According to r²SCAN, CoNiCa2N2 (P42/mnm, no. 136) has a mean atomic volume of 15 A^3/atom.